Simulation summary

Task: estimate the MS-B86bl result for tetragonal NbMoF6 (P4/mmm).
Answer: total magnetic moment per atom 0.12 μB/atom

Task: estimate the LDA result for CrNiF6 (R-3) (-2% biaxial strain in the (0001) plane).
Answer: total magnetic moment per atom 0.00 μB/atom

Q: What does TM give for monoclinic CrWN2 (Cm)?
A: The total magnetic moment per atom is 0.00 μB/atom.

Task: estimate the r2SCAN result for Cr2AlInSe6 (Cm) (spins ferromagnetic).
Answer: total magnetic moment per atom 0.60 μB/atom

Task: estimate the r2SCAN result for hexagonal YCo3Ni2 (P6/mmm) (spins parallel).
Answer: total magnetic moment per atom 0.97 μB/atom

Q: What does LDA give for tetragonal IrCoAl2 (P4/mmm)?
A: The total magnetic moment per atom is 0.00 μB/atom.

Q: What does PBEsol give for Rh3Co4Ni (Pm) (+2.25% shear strain between [100] and [010])?
A: The total magnetic moment per atom is 1.06 μB/atom.

Task: estimate the r2SCAN result for monoclinic FeCoC (P2/m) (spins parallel).
Answer: total magnetic moment per atom 0.81 μB/atom

Task: estimate the LDA result for NaLiVF6 (P312).
Answer: total magnetic moment per atom 0.11 μB/atom

Task: estimate the PBEsol result for tetragonal PtPd3Ni4 (I4/mmm) (+3% biaxial strain in the (001) plane, other dimensions held).
Answer: total magnetic moment per atom 0.55 μB/atom

Task: estimate the PBEsol result for rhombohedral Cr3Zn3O8 (R-3m).
Answer: total magnetic moment per atom 0.57 μB/atom

Q: What does MVS give for monoclinic Ca2Co2N3 (C2/m)?
A: The total magnetic moment per atom is 0.66 μB/atom.

Task: estimate the LDA result for tetragonal PtNi3 (I4/mmm).
Answer: total magnetic moment per atom 0.57 μB/atom
Experiment gives Ni0.75Pt0.25 (alloy) a saturation moment per atom of 0.44 μB.

Task: estimate the HSE06 result for orthorhombic Ir2Co3PtAl2 (Pmmm) (+0.5% biaxial strain in the (001) plane).
Answer: total magnetic moment per atom 0.87 μB/atom

Task: estimate the WC result for MnTi2Se4 (C2/m) (spins 120° spiral).
Answer: total magnetic moment per atom 0.00 μB/atom

Q: What does WC give for orthorhombic MnFe8Ni3 (Pmmm) (at 10 GPa)?
A: The total magnetic moment per atom is 2.08 μB/atom.

Task: estimate the HSEsol result for orthorhombic Mn3In2Si (Cmmm) (remark: doubtful: the cells may differ in a second way, such as a distortion that only some of them made, so their differences needn't come from the stated change).
Answer: total magnetic moment per atom 2.04 μB/atom

Task: estimate the PBEsol result for Ni3Sn-type Ni3In.
Answer: total magnetic moment per atom 0.12 μB/atom

Q: What does r²SCAN+SOC give for tetragonal Ti2Ir2Co2MgGa (P-4m2)?
A: The total magnetic moment per atom is 0.14 μB/atom.

Q: What does HSE06 give for trigonal Mn2FePt9 (P-3m1)?
A: The total magnetic moment per atom is 1.29 μB/atom.

Q: What does r2SCAN give for orthorhombic MnFe2PdNi2 (Pmmm)?
A: The total magnetic moment per atom is 0.00 μB/atom.

Task: estimate the HSEsol result for Ni3Cd (Pmm2) (on the lattice of Ni3Ag).
Answer: total magnetic moment per atom 0.52 μB/atom

Task: estimate the vdW-DF2 result for Co2RuNiCu3 (Fmm2) (I4mm order with 0% unlike pairs).
Answer: total magnetic moment per atom 0.43 μB/atom

Q: What does LDA give for tetragonal FePt4Zn (P4/mmm)?
A: The total magnetic moment per atom is 0.57 μB/atom.